Computed values

Compound & Space group & Case & Functional & Result \\
\hline
V$_3$CrAl$_2$C$_2$ & P3m1 & - & r2SCAN meta-GGA & formation enthalpy -0.5 eV/atom \\
Sc$_2$O$_3$ & R-3 & - & r2SCAN meta-GGA & m$_e$* 1.60 m_0 \\
PdZr2S4 & Cm & - & r2SCAN meta-GGA & ⟨V$_{Bader}$⟩(Pd) 19.5 Å3; ⟨V$_{Bader}$⟩(Zr) 12.5 Å3; ⟨V$_{Bader}$⟩(S) 26.1 Å3 \\
Sr3Rh4Zn2 & C2/m & - & r2SCAN meta-GGA & V$_{zz}$ at the Zn nucleus 8.40 ×10²¹ V/m²; η$_Q$(Zn) 0.47; abs(C$_Q$) for Zn 24.8 MHz; highest Zn NQR frequency 7.15 MHz \\
MoCrFe$_4$ & F-43m & - & r2SCAN meta-GGA & net spin moment 2.0 Bohr magnetons per atom \\
YZnGa & Immm & - & r2SCAN meta-GGA & V$_{zz}$ at the Ga nucleus 4.59 ×10²¹ V/m²; η$_Q$(Ga) 0.50; abs(C$_Q$) for Ga 19.0 MHz; highest Ga NQR frequency 9.89 MHz \\
(N$_2$H$_5$)$_2$(C$_6$O$_4$Cl$_2$) & P2$_1$/c & - & r2SCAN+rVV10 & calculated energy gap 1.7 eV \\
C$_{15}$H$_{15}$NO$_5$ & P-1 & - & r2SCAN+rVV10 & volume per atom 9 Å^3/atom \\
Ba$_2$MgGa$_7$ & P-4m2 & - & r2SCAN meta-GGA & ε$_2$^inter(0.5 eV) 62; ε$_2$^inter(0.75 eV) 38; ε$_2$^inter(1 eV) 28; ε$_2$^inter(1.25 eV) 26; ε$_2$^inter(1.5 eV) 23; ε$_2$^inter(2 eV) 28 \\
K$_2$Ca$_3$Br$_8$ & C2/m & - & r2SCAN+rVV10 & calculated energy gap 5.2 eV \\
CoPd$_2$F$_9$ & C2 & - & r2SCAN+U & band gap pressure coefficient -31.9 meV/GPa; calculated band gap volume deformation potential 1.02 eV; calculated change in the smallest direct energy gap per unit volumetric strain 1.02 eV; d ln μ/d ln V of the magnetic moment μ -0.05; bulk modulus of elasticity 32.0 GPa \\
TlAg$_2$(CO$_3$)$_2$ & P-1 & - & r2SCAN meta-GGA & hole mass along the a-axis 0.48 m_0; effective mass of holes at 16° to the b-axis 16 m_0; hole eff. mass (12° from ab-plane normal) 47 m_0 \\
Hg2UF6 & P-31m & - & r2SCAN+rVV10 & net spin moment 0.1 Bohr magnetons per atom \\
Cs$_2$Am$_3$O$_6$ & C2/m & - & r2SCAN meta-GGA & formation enthalpy -2.7 eV/atom \\
Rh6CuAl5 & Cmmm & - & r2SCAN meta-GGA & volume per atom 13 Å^3/atom \\
MnCo$_2$Ni$_8$ & C2/m & - & r2SCAN meta-GGA & electronic DOS at the Fermi energy 0.78 per eV per atom \\
CeMgSi$_2$ & I4$_1$/amd & - & r2SCAN meta-GGA & Ce 5d contribution to N(E$_F$) in states per eV per Ce atom 0.36; Ce 4f contribution to N(E$_F$) in states per eV per Ce atom 0.83; Si 3p contribution to N(E$_F$) in states per eV per Si atom 0.15 \\
ZrPt$_6$Zn$_5$ & Cmmm & - & r2SCAN meta-GGA & reflectivity (450 nm) 53 %; reflectivity (550 nm) 54 %; reflectivity (633 nm) 55 %; reflectivity (650 nm) 54 % \\
La$_6$CBi$_2$N & Fm-3m & - & r2SCAN+rVV10 & V$_{zz}$ at the La nucleus -35.6 ×10²¹ V/m²; η$_Q$(La) 0.00; abs(C$_Q$) for La 178 MHz; highest La NQR frequency 38.0 MHz; V$_{zz}$ at the C nucleus 0.00 ×10²¹ V/m²; V$_{zz}$ at the Bi nucleus 0.00 ×10²¹ V/m² \\
CsRbZnSn & P2$_1$/m & 119Sn Mössbauer spectrum & r2SCAN meta-GGA & Sn isomer shift relative to CaSnO$_3$ or SnO$_2$ 1.99 mm/s; electric quadrupole splitting at the tin nucleus 0.18 mm/s; V$_{zz}$ at the Sn nucleus -1.90 ×10²¹ V/m²; η$_Q$(Sn) 0.88 \\
HfZr$_3$N & Pmn2$_1$ & - & r2SCAN meta-GGA & bulk modulus B$_0$ 126 GPa \\
Mg$_2$Ni$_2$Sn & C2/c & - & r2SCAN meta-GGA & volume per atom 17 Å^3/atom \\
KSbO$_3$ & Fd-3m & - & r2SCAN meta-GGA & O 2p PDOS per atom integrated over occupied states 5.1; centre of gravity of the occupied O 2p states with respect to the top of the valence band -1.90 eV \\
Ta2PdAl3 & P63/mmc & - & r2SCAN meta-GGA & stiffness coefficient c$_{11}$ 328 GPa; stiffness coefficient c$_{12}$ 88.8 GPa; stiffness coefficient c$_{13}$ 111 GPa; stiffness coefficient c$_{33}$ 359 GPa; stiffness coefficient c$_{44}$ 113 GPa \\